Simulation summary

PBEsol ΔSCF on r2SCAN+rVV10 geometries run on bare GaAs (110) substrate, C atom (bonded to 3 H and N; one of 6 alike) of intact adsorbed HfCp(NMe2)3, coverage 0.74 per nm² (remark: its lab check passed, but had no case like this) finished: C 1s core-level binding energy (CLBE, from the surface's pre-adsorption vacuum level, aligned to one measured peak) = 290.20 eV
r2SCAN ΔSCF on r2SCAN+rVV10 geometries run on bare Al(111), surface Al atom (bonded to 7 Al, and to O and C of the adsorbate; 0.3 Å above the adsorbate-free surface's top heavy atom) beside reacted CO2 (split into O (on Al) and CO (on Al)), coverage 0.91 per nm² (remark: its lab check passed, but had no case like this; other products may be lower) finished: Al 2p3/2 BE (vs. E_F, one-point calibration to experiment) = 73.40 eV, ΔBE(Al 2p3/2) vs. the substrate peak = 0.75 eV, initial-state term of ΔE_B(Al 2p3/2) relative to the substrate line = 0.49 eV, final-state (screening) contribution to the Al 2p3/2 binding energy shift from the substrate line = 0.26 eV
RPBE on r2SCAN+rVV10 geometries run on short-circuited TiN(111)/HfO₂(001)/TiN(111) capacitor with a polar Pca2_1 film and Ti-terminated electrodes, 8 cation planes thick, rock-salt TiN strained to fit the film, abrupt single-domain model, polarization counted from cubic fluorite, with 1/2 F added for each outermost cation at its top interface, polarized away from the top interface (remark: not checked against measurements) finished: electric field in the film perpendicular to the interfaces (positive in the polarisation direction) = -0.3 MV/cm
r2SCAN+rVV10 run on bixbyite Y₂O₃ exposing an adsorbate-free (111) plane, surface Y atom (bonded to 5 O, and to Cl of the adsorbate; 0.9 Å below the adsorbate-free surface's top heavy atom; one of 3 alike) beside reacted HCl (split into Cl (on Y) and H (on O)), coverage 0.52 per nm² (remark: other products may be lower) finished: shortest Y-O bond distance = 2.18 Å, max. Y-O bond distance = 2.36 Å, length of the Y-Cl bond to the adsorbed species = 2.93 Å